DFT results

DFT (PBEsol) gives the Mn impurity on the (111) surface of Rh (Fm-3m) (unreconstructed, with the B step (close-packed, with a triangular microfacet), on the vicinal (332) surface with terraces 12.3 Å wide, one Mn per 8.0 Å of step, with Mn attached to the step as an adatom) (remark: converged only to about 0.04 eV) a ΔΦ relative to the clean surface of -0.09 eV.